First-principles data

Within DFT (r2SCAN), Y$_{2}$C electride in R$\bar{3}$m, No. 166 is found to have a lattice parameter a of 3.618 angstrom, a c of 18.39 angstrom, a density of 4.537 g/cc, a mean NN distance of 2.486 angstrom and a minimum interatomic distance of 2.486 angstrom. Experiment gives it a = 3.617, c = 17.96 Å (anti-CdCl2 type).

Au substituting for Ni (site 2 of 2) in Pt2Ni3Cu5 in P-6m2 (16.7% Au) was studied in hybrid DFT (HSE06) (remark: doubtful), where its degree of spin polarisation around E$_{F}$ equals -8.58 % and its net magnetic moment of the simulation cell (spin only) equals 5.189 μB.

A two-dimensional crystal of Hf$_{2}$Zr$_{2}$VSe$_{10}$ in C2/m, No. 12 (1 layer) was studied in optB88-vdW, where its net magnetic moment μ equals 0.08 μ_B/atom.

A P-for-Ge substitution (PGe) in Y$_{4}$SiGeS$_{2}$ in I$\bar{4}$m2, No. 119 (1 in 4) was studied in DFT (r2SCAN), where its N(E) within ~0.4 eV of E$_{F}$ equals 0.157 states/eV per atom.

Within hybrid DFT (HSE06), TaNbCo in Fmmm, No. 69 is found to have a N(E) within ~0.4 eV of E$_{F}$ of 0.597 states/eV per atom.

Sn substituting for Ga (site 3 of 3) in Ga7P6As in R3 (1 in 14) was studied in hybrid DFT (HSE06) (remark: doubtful: it includes the strain energy of another functional's geometry), where its energy of substitution equals 2.32 eV.

Within DFT (LDA), a Ni-for-Pt substitution (NiPt) (8-fold site) in Pt$_{2}$AuZn$_{7}$ in P3m1, No. 156 (1 in 6) (remark: doubtful: it includes the strain energy of another functional's geometry) is found to have an energy of substitution of 1.32 eV.

the Sc$_{2}$SbSe (001) surface in Pnma, No. 62 (13.4 Å film) was studied in optB88-vdW, where its vacuum work function equals 2.55 eV.

Within rVV10, InGa$_{5}$Se$_{2}$S$_{4}$ in Cm, No. 8 is found to have a conduction-band effective mass of 0.12 m0.

Within rMS-RPBEl, the CaPdAgSi$_{2}$ (100) surface in I$\bar{4}$m2, No. 119 (8.4 Å film) (remark: doubtful: it includes the strain energy of another functional's geometry) is found to have a specific surface energy of 1.03 J/m².

Within DFT (PBEsol), a neutral La-site vacancy (VLa) (next to 6 B, 2 La and 12 Ni) in LaNi$_{3}$GaB in P$\bar{3}$1m, No. 162 (36-atom cell) is found to have a N(E) within ~0.4 eV of E$_{F}$ of 0.497 states/eV per atom.

Ga$_{3}$AlAs$_{4}$ in P3m1, No. 156 was studied in WC, where its computed maximum gap around the Fermi energy equals 0.636 eV and its computed ε(lowest unoccupied) − ε(highest occupied) equals 0.636 eV. In experiments on Ga0.75Al0.25As (alloy, F-43m), the band gap is 1.81 eV (film, 300 K, direct, reflectivity).

the KClF$_{2}$ (11$\bar{2}$0) surface in R$\bar{3}$m, No. 166 (13.0 Å film) was studied in SCAN+rVV10, where its EA equals 2.89 eV.

Within BEEF-vdW, Bi substituting for Pd in TaPd in P4/nmm (1 in 16) (remark: doubtful: it includes the strain energy of another functional's geometry) is found to have an energy of substitution of 2.27 eV.

Within DD-r²SCANH, RbMg$_{4}$Bi$_{3}$ in P4/mmm, No. 123 is found to have a computed maximum gap around the Fermi energy of 1.175 eV and a computed ε(lowest unoccupied) − ε(highest occupied) of 1.175 eV.

A Tl-for-Sn substitution (TlSn) (site 2 of 3) in SnGeTe$_{2}$ in C2, No. 5 (1 in 9) was studied in hybrid DFT (HSE06) (remark: doubtful: it includes the strain energy of another functional's geometry), where its energy of substitution equals 0.07 eV.

the Ir$_{4}$CoAl$_{5}$ (110) surface in P4/mmm, No. 123 (8.4 Å film) was studied in PBEsol+DMFT, where its largest paramagnetic-state d-shell local moment at long times equals 0.308 μB, its largest instantaneous d-shell moment m$_{inst}$ equals 1.404 μB and its quasi-particle mass in units of the bare band mass equals 1.202.

TiCoGe$_{2}$ in P4/nmm, No. 129 was studied in DFT (r2SCAN), where its lattice parameter a equals 3.704 angstrom, its c equals 8.347 angstrom, its density equals 7.312 g/cc, its mean NN distance equals 2.497 angstrom and its minimum interatomic distance equals 2.333 angstrom.

Se substituting for O (2-fold site) in CuSO3 in C2/m (1 in 18) was studied in rVV10, where its energy of substitution equals 2.50 eV.

Within DFT (r2SCAN), a Ti-for-Hf substitution (TiHf) in ScHfPt$_{4}$In$_{2}$ in P$\bar{6}$m2, No. 187 (1 in 4) is found to have an energy of substitution of 0.94 eV.

A Sn-for-Ge substitution (SnGe) in Pt$_{2}$PdGe in Fmmm, No. 69 (1 in 8) was studied in r²SCAN+D3(BJ)+SOC (remark: doubtful: it includes the strain energy of another functional's geometry), where its energy of substitution equals -0.08 eV.

A Ru-for-Al substitution (RuAl) in 2H-AgAlO$_{2}$ (1 in 8) was studied in DFT (PBEsol), where its net magnetic moment of the simulation cell (spin only) equals 1 μB and its highest spin moment of any atom equals 0.663 μB.

A neutral N-site vacancy (VN) (site 3 of 4) in ScIn$_{6}$GaN$_{8}$ in C2/m, No. 12 (32-atom cell) was studied in DFT (r2SCAN), where its computed ε(lowest unoccupied) − ε(highest occupied) equals 0.000 eV.

Within mBEEF, RuRh$_{3}$ in Pm$\bar{3}$m, No. 221 (remark: doubtful: it includes the strain energy of another functional's geometry) is found to have a formation enthalpy of 0.05 eV/atom.